Calculated properties

initially bare TiN(100), with N replaced by 3 Cl at 2.8 per nm², recoil ejection of TiCl4 from the surface, kick along the outward normal to the entire TiCl4 group with the ligands it shares with neighbours, 1 Ti–N and 4 Cl–Ti surface bonds, Ti 0.48 Å beneath the top atom, cell area 0.71 nm², 0 K; r2SCAN meta-GGA; length of its Ti-N bond to the surface (before the kick) 1.98 Å; mean length of its Cl-Ti bonds to the surface (before the kick) 2.50 Å; mean Ti-Cl bond length within the group (before the kick) 2.38 Å; total Bader charge of the group (before the kick) -0.87 e; Bader charge of the kicked Ti (before the kick) 1.74 e; mean Bader charge of the N bonded to it (before the kick) -1.85 e